{"formula": "diamond cubic Si", "case": "C_i-Al_Si pair, charge 0, spin 1/2, about C2v symmetry, nucleus: Si with 4 Si at 2.33 to 2.36 Å, 3.24 Å from the atom with the most spin, mean of 4 alike", "xc": "PBEsol on HSE06 geometries", "remark": "the isotropic part lacks core polarization", "isotropic ²⁹Si hyperfine coupling a [MHz]": -26.6, "axial ²⁹Si hyperfine coupling b (A∥ = a + 2b) [MHz]": -4.26}
{"formula": "4H-SiC", "case": "O_C-B_C pair, 4H polytype, charge 0, spin 1/2, on the hexagonal site of C and the quasi-cubic site of C, about Cs symmetry, nucleus: Si with 4 C at 1.88 to 1.89 Å, 2.91 Å from the atom with the most spin", "xc": "r2SCAN on HSE06 geometries", "remark": "the isotropic part lacks core polarization", "isotropic ²⁹Si hyperfine coupling a [MHz]": -23.6, "axial ²⁹Si hyperfine coupling b (A∥ = a + 2b) [MHz]": -2.38}